First-principles data

Calculations on In_Si defect near the interface between amorphous SiO₂ and the amorphous InGaZnO₄ beneath it (2.1 Å into the amorphous SiO2 from interface 1, at a site bonded to 4 O) with HISS (remark: one site in one model; a metastable level in HSE06; includes a wider rearrangement of the stack; the same calculation in HSE06 missed its lab check) yield a transition level above valence band of amorphous InGaZnO4 (0/-1) of 1.83 eV.